We ran r2SCAN-D4//ωB97X-D3(BJ) on the dissociative (e,2e) reaction of gas-phase GeCl₃(NSi₂H₆) leading to neutral GeCl₂(NSi₂H₆) and the Cl⁺ ion (remark: not checked against measurements) and found that its thermochemical threshold energy at 0 K is 16.81 eV.

When the gas-phase dissociative ionization e⁻ + Ir(PMe3) → Ir + PMe3⁺ + 2 e⁻ is calculated with r2SCAN-D4//ωB97X-D3(BJ) (remark: not checked against measurements; includes a large, rough spin-orbit shift), the thermochemical threshold energy at 0 K is 10.46 eV.

We ran B2GP-PLYP-D3(BJ)//ωB97X-D3(BJ) on the gas-phase dissociative electron attachment e⁻ + CH2Ph → Ph⁻ + CH2 (parent molecule: benzyl radical) (remark: not checked against measurements; spin-contaminated) and found that its thermochemical threshold energy at 0 K is 4.07 eV.

We ran B2GP-PLYP-D3(BJ)//ωB97X-D3(BJ) on the gas-phase dissociative ionization e⁻ + Mo(PhEt)2 → Mo(PhEt) + PhEt⁺ + 2 e⁻ (PhEt: ethylbenzene) (remark: not checked against measurements) and found that its thermochemical threshold energy at 0 K is 12.65 eV.

We ran PBE0-D3(BJ)//ωB97X-D3(BJ) on the gas-phase dissociative ionization e⁻ + MoEtCl → MoEt⁺ (rearranged) + Cl + 2 e⁻ (remark: not checked against measurements) and found that its thermochemical threshold energy at 0 K is 11.03 eV.

We ran PBE0-D3(BJ)//ωB97X-D3(BJ) on the gas-phase dissociative electron attachment e⁻ + CrCp2 → CrCp + Cp⁻ (remark: not checked against measurements) and found that its thermochemical threshold energy at 0 K is 1.98 eV.

When the gas-phase dissociative ionization e⁻ + Zr(OMe)2 → Zr(OMe)⁺ + OCH3 + 2 e⁻ is calculated with PBE0-D3(BJ)//ωB97X-D3(BJ) (remark: not checked against measurements; a ground state's spin is unsure), the thermochemical threshold energy at 0 K is 10.65 eV.

When dissociative ionization of gas-phase SnH₃F by electron impact to give SnH₂F⁺ + H + 2e⁻ is calculated with B2GP-PLYP-D3(BJ)//ωB97X-D3(BJ) (remark: not checked against measurements), the thermochemical threshold energy at 0 K is 11.15 eV.